Simulation summary

Compound & System & Functional & Remark & Segregation energy from a substitutional site in bulk Al3Sc (negative if bound) [eV] \\
\hline
substitutional W on the Sc site at the Σ5 (310)[001] symmetric tilt grain boundary in L1₂-ordered Al3Sc & substituting for Sc 3.7 Å from the boundary plane, one solute atom per 1.06 nm² & DFT-r2SCAN & not checked against measurements & -0.78 \\